First-principles data

carbon dioxide (C2/c) (at 3 GPa) was studied in DFT-LDA, where its electron effective mass m* equals 0.72 m_e.
Within DFT-LDA, urea (CH4N2O) (P-421m) (at 1 GPa) is found to have an electron effective mass m* of 0.78 m_e.